Computed values

| crystal | symmetry | method | result |
|---|---|---|---|
| YAgAl | Pnma, orthorhombic | r²SCAN | average Bader volume of Y 16.7 Å^3; average Bader volume of Ag 29.7 Å^3; average Bader volume of Al 17.9 Å^3 |
| AgTiO(AsO₄) | C2/c, monoclinic | r2SCAN shifted to the HSE06 gap | direct absorption edge (α = 1 μm⁻¹) 3.35 eV; calculated offset of the absorption onset above the band gap 0.27 eV; direct absorption edge (α = 10 μm⁻¹) 3.49 eV; α at 589 nm (direct transitions only) 0.00 per μm; theoretical maximum power conversion efficiency of a 0.5 μm thick solar cell from direct absorption 2.2 % |